First-principles data

compound	symmetry	case	functional	remark	surface formation energy with respect to the bulk and H2 molecules [J/m2]
Ge (germanium)	-	(001) face, 8.5 Å thick hydrogen-passivated film	MS2	doubtful: it includes the strain energy of another functional's geometry	0.578
zinc-blende SiGe	-	(110) face, 13.9 Å thick hydrogen-passivated film	r²SCAN	-	0.239
2H-silicon carbide	-	(10-10) face, 8.0 Å thick hydrogen-passivated film	PET-OMat-S (machine-learned potential)	-	-0.156
Si (silicon)	C2/m	(001) face, 11.1 Å thick hydrogen-passivated film	r²SCAN	doubtful: it includes the strain energy of another functional's geometry	-0.037